ZnBa3N2O (110) surface (P4/mmm), 5.7 Å thin film by GGA-PBEsol → computed E_g 0.70 eV
RhNb, (101) film, ca. 11 Å thick, outermost niobium exchanged for zirconium by HSE06 → computed E_g 0.00 eV
Ta2CuO6 (001) surface (P-1), 17.8 Å thin film by PBEsol+DMFT (remark: not the ground state) → computed E_g 3.30 eV; vs experiment: bulk Ta2CuO6 (phase not stated): band gap 2.4 eV
Sn4GeSe10 (C2/m) by HSE06+D3 → computed E_g 1.06 eV
CuLuAs2 (100) surface (P4/nmm), 9.5 Å thin film by HSE03 → computed E_g 0.00 eV
Mg2Cd3S3Se2 (Imm2), (100) surface, 8.3 Å film by SG4 → computed E_g 1.88 eV
AgPdZrMg (110) surface (F-43m), 4.6 Å thin film by HSE06 → computed E_g 0.00 eV
AlInSe2 (001) surface (C2/c), 17.2 Å thin film by HSEsol → computed E_g 1.29 eV
In2Mg6Sr (P4/mmm) by MS-B86bl → computed E_g 0.00 eV
MgCdSe2 (R-3m), (11-20) surface, 7.9 Å film by HSEsol → computed E_g 1.36 eV
V5TaC6 (010) surface (C2/m), 4.4 Å thin film by HSEsol → computed E_g 0.00 eV
CaO2 (Pa-3) by HSE06 → computed E_g 5.76 eV
RhNbTaTi (110) surface (P4mm), 9.0 Å thin film by LDA → computed E_g 0.00 eV
TiVMoCo (F-43m), (110) surface, 6.3 Å film by r²SCAN → computed E_g 0.00 eV
RuYSi (P4/nmm) by r2SCAN+SOC → computed E_g 0.00 eV
Mn2Pd3Ag4Au2 (C2/m) by HSE06 → computed E_g 0.00 eV
V2MgO6 (001) surface (C2/c), 5.4 Å thin film by PBEsol+U → computed E_g 2.88 eV
GaCd2LiSe3S (Cm) by HSE06 → computed E_g 2.52 eV
BaH4O2Br2 (001) surface (C2/c), 7.6 Å thin film by r²SCAN → computed E_g 5.17 eV
Sc6PtSe2 (P-62m), (10-10) surface, 12.9 Å film by HSE12s → computed E_g 0.00 eV
RbBiF6 (R-3), (11-20) surface, 7.8 Å film by r2SCAN+SOC → computed E_g 4.09 eV
In2Pt8Ni3Fe3 (Fmm2) by LDA → computed E_g 0.00 eV
Li2HCl (11-20) surface (R-3m), 11.6 Å thin film by r²SCAN → computed E_g 4.25 eV
GaBa (100) surface (I4/mmm), 14.6 Å thin film by HSE06 → computed E_g 0.00 eV